Computed values

HSE12s run on tetragonal Ba2PdAg3Ga4 in #115 finished: electronic density of states near the Fermi level (within about 0.2 eV) = 0.503 states/eV per atom
DFT (PBEsol) run on monoclinic In2HfBr2I4 in #12, +3% biaxial strain parallel to (100), zero out-of-plane strain (remark: doubtful) finished: hole conductivity effective mass (directional harmonic mean) = 0.770 m₀
DFT (PBEsol) run on tetragonal VNbTaO6 in #102 (remark: not the ground state) finished: heat of formation = -2.68 eV atom⁻¹
HSE06 hybrid DFT run on rhombohedral Cu6Sn in #166 finished: electronic density of states near the Fermi level (within about 0.2 eV) = 0.223 states/eV per atom
SevenNet-l3i5 (machine-learned potential) run on NaYSSe in R3m finished: heat of formation = -1.78 eV atom⁻¹
DFT (PBEsol) run on orthorhombic LiTiNO in #59 finished: bulk modulus B = 154 GPa
PET-OMat-S (machine-learned potential) run on rhombohedral Mg2Cu3Si in #166 (remark: without LO-TO splitting) finished: highest optical phonon frequency at Γ = 374 cm^-1
r2SCAN meta-GGA run on monoclinic Nb4Ir3Pt in #10 finished: lattice parameter along the a axis = 4.853 angstrom, cell length b = 2.846 angstrom, unit-cell parameter c = 9.399 angstrom, theoretical density = 14.90 g/cm^3, average nearest-neighbor distance = 2.792 angstrom, conventional-cell β = 101.1 °
r2SCAN meta-GGA run on Cd2Zn4Se3Te3 in P3m1 finished: V/N = 27.6 Å3/atom
HSE06 hybrid DFT run on KNiSbBr2Cl4 in C2 finished: computed bandgap = 3.10 eV
PET-MAD-S 1.6 (machine-learned potential) run on In3AuAl2Sb6 in Pmm2 finished: minimum optical phonon frequency ω_min at the Γ point (imaginary modes negative) = 28.97 cm^-1
TPSS run on monoclinic Ag4SiGeS6 in #8 finished: effective mass of electrons = 0.21 m₀